Computed values

| compound | space group | system | theory | remark | net spin moment of the cell [μB] |
|---|---|---|---|---|---|
| ordered Si2.5Ge0.5N4 | Pm, #6 | V_N^{0} defect (site 7 of 8), 42-atom cell | r²SCAN+rVV10 | doubtful | 1 |